formula & system & functional & remark & initial-state In 1s core-level binding energy shift relative to the In average in the defect-free film [eV] & initial-state indium 1s core-electron binding energy minus that of the same atom without the defect [eV] \\
\hline
amorphous InGaZnO$_4$ quenched at 3 K/ps & In atom (bonded to 6 O; to 5 O without the defect; 2.85 Å from the defect) at interstitial H (charge +1; as a hydroxyl; nearest metals Zn at 2.3 Å, In at 2.7 Å, In at 2.7 Å, In at 2.8 Å and Zn at 3.0 Å) & r2SCAN & not checked against measurements; a learned potential made the glass; without the cell's charged background, about 0.2 eV higher per unit of positive charge; with the core hole its sign may differ & 0.63 & 0.08 \\